Calculated properties

near-interface Si dangling bond with two O and one Si back-bonds at SiO$_{2}$ on Si(001) (model 2), 0.9 Å into the amorphous SiO2 from interface 1, total charge 0, reaction: Si-F → bare Si + F in a nearby bond; HSE06 (remark: one path at one site in one model; a route with other bond changes is lower; not checked against measurements); ΔE‡ (forward): 3.13 eV
threefold-coordinated Ge with two Si and one Ge neighbours and an unpaired dangling bond, near SiO$_{2}$ on relaxed Si$_{0.75}$Ge$_{0.25}$(001), 0.9 Å into the Si0.75Ge0.25 from interface 1, total charge 0, reaction: Ge• + HCl → Ge-Cl + H; LC-ωPBE (remark: one path at one site in one model; the released atom ends up bonded, not free; an end point may not be fully relaxed; the climb out of an intermediate well exceeds this barrier; more than one step, with one saddle converged; the path dips below its start; not checked against measurements); ΔE‡ (forward): 0.46 eV